Calculations on AsCd<sub>2</sub>Cl [P3m1, No. 156] with PBE yield a lowest zone-centre optic mode frequency (negative when imaginary) of 29.89 cm^-1.
With PET-OMAD-S+D3(BJ) (machine-learned potential), we obtain for 1T-hafnium(IV) selenide (+0.8% (0001) biaxial strain) a lowest zone-centre optic mode frequency (negative when imaginary) of 103.8 cm^-1.
With MACE-MPA-0 (machine-learned potential), we obtain for Mn<sub>5</sub>NiO<sub>8</sub> [R-3m, No. 166] (remark: not the ground state) a lowest zone-centre optic mode frequency (negative when imaginary) of -237.4 cm^-1.
With PBE, we obtain for a nanosheet of C<sub>2</sub>SbV (-1.2% in-plane biaxial strain) a lowest zone-centre optic mode frequency (negative when imaginary) of 101.4 cm^-1.